Task: estimate the r²SCAN result for hexagonal Ti2SiC [P63/mmc].
Answer: G-modulus 128 GPa and Young's modulus (Y) 309 GPa

Task: estimate the HSE06 with spin-orbit coupling result for monoclinic PdGeTe4 [P2/m].
Answer: spin–orbit lowering of the HSE06 gap Eg 0.00 eV

Measurements on GaN (P63mc) find a formation enthalpy of -37.7 kcal/mol (standard heat of formation extracted from N2 equilibrium pressure curve, equilibrium N2 pressure).
Task: estimate the HSE result for wurtzite GaN.
Answer: E_form -0.56 eV atom⁻¹

Q: What does RPBE give for a (107)-oriented surface of tetragonal Au4Cu3 [I4/mmm]?
A: The E_vac − EF is 4.79 eV.

Task: estimate the derived from HSE06, and from the study of doping limits (r²SCAN, against HSE06's band edges) result for monoclinic AlCd2CuS4 [Cm].
Answer: energy difference between the n-type and p-type doping limits 0.63 eV

Q: What does r²SCAN give for monoclinic Zn2Ag2TeO6 [C2/m]?
A: The E_form is -1.05 eV atom⁻¹.

Task: estimate the r²SCAN+rVV10 result for a (11-20)-oriented surface of rhombohedral Pd4Zr3 [R-3].
Answer: surface energy γ 1.91 J/m²

Task: estimate the r²SCAN, from the Fermi surface result for NaCo2Al9 [P6/mmm].
Answer: ⟨ħω_p⟩ 3.64 eV

Q: What does r²SCAN+rVV10 give for monoclinic Mg3Se2S [Cc]?
A: The total magnetic moment per atom is 0.00 μB per atom.

Task: estimate the HSE result for monoclinic CdCu2GeTe3S [Cm].
Answer: theoretical lowest direct bandgap 0.84 eV, theoretical SOC-corrected band gap 0.72 eV, crystal density 5.70 g/cm³ and signed distance to the hull of all other phases (positive above) 24 meV per atom

Q: What does r²SCANh give for triclinic OsTi7Zn8N16 [P1]?
A: The total magnetic moment per atom is 0.00 μB per atom.

Q: What does r²SCAN give for cubic Fe11Si5 [Pm-3m]?
A: The E_form is -0.17 eV atom⁻¹.

Task: estimate the r²SCAN+rVV10 result for trigonal Cd3Te2S [P3m1].
Answer: crystal density 5.54 g/cm³, signed distance to the hull of all other phases (positive above) 45 meV per atom and cohesive energy (E_coh) 2.57 eV atom⁻¹

Task: estimate the r²SCAN result for orthorhombic CdMg2Te3 [Cmc21].
Answer: ion-clamped dielectric constant (r²SCAN) 5.60

Task: estimate the HSE result for tetragonal TiBa3S5 [I4/mcm].
Answer: theoretical E_gap 2.26 eV

Q: What does r²SCAN+rVV10 give for orthorhombic HfPbO3 [Amm2]?
A: The E_form is -2.81 eV atom⁻¹.